Computed values

amorphous HfO2 surface bearing 6.7 OH groups per nm², reaction O-H* + HfCp(NMe2)3 → O-Hf(C5H5)(NMe2)2* + HNMe2 (HfCp(NMe2)3 = (cyclopentadienyl)tris(dimethylamido)hafnium), 1.19 nm² cell
functional: ωB97M-V//r2SCAN+rVV10
remark: r2SCAN+rVV10 missed its lab check on barriers; a lower path may exist; one patch of a glass that a learned potential made
saddle-point energy relative to the isolated reactants: -1.81 eV

Si3Ge (P-4m2) with B on 2.08% of the Ge sites (2.5×10²⁰ cm⁻³), ordered alloy, periodic array of neutral dopants, at the undoped r2SCAN lattice, no spin-orbit coupling
functional: r2SCAN
remark: the same calculation in HSE06 missed its lab check
optical effective mass of the valence-band holes: 0.319 m0
unscreened Drude plasma energy: 1.04 eV

SiMe3(OMe) adsorbed on amorphous SiO2 with 4.1 Si-CH3 per nm², coverage 0.69 per nm², intact
functional: RPA@PBEsol//r2SCAN+rVV10
remark: not checked against measurements; one small patch, and a learned potential made the glass
binding energy to the surface (negative if bound): -0.36 eV

La3TiBi5 (No. 193), r2SCAN structure
functional: r2SCAN + spin-orbit coupling + Boltzmann transport with a constant mean free path
remark: the same calculation in r2SCAN missed its lab check; without dispersion, so weakly bound layers or chains may lie too far apart; the mean Hall coefficient's sign depends on the scattering that is assumed; so anisotropic that a polycrystal's value can lie far from the mean
Hall carrier density at 295 K from the absolute value of the average Hall coefficient: 1.24 ×10²² cm⁻³
Hall mobility per nm of mean free path at 295 K: 1.21 cm² V⁻¹ s⁻¹